TlOH (P-3m1) by rev-vdW-DF2 => net magnetic moment μ 0.00 μB/atom
PdCrTe2 (P-3m1) by r²SCAN => net magnetic moment μ 0.00 μB/atom
AuBrF (Ibam) by r²SCAN => net magnetic moment μ 0.00 μB/atom
BaMnFe3O7 (P2_1) by r2SCAN+U => net magnetic moment μ 0.00 μB/atom
LuZnSi (I-4m2) by r²SCAN => net magnetic moment μ 0.00 μB/atom
AuCdGa (P-62m) by r²SCAN => net magnetic moment μ 0.00 μB/atom
NaTlZn2F6 (P4/mmm) by r2SCAN+rVV10 => net magnetic moment μ 0.00 μB/atom
TmPd2Pb (Fm-3m) by r²SCAN (remark: 4f moments left out) => net magnetic moment μ 0.00 μB/atom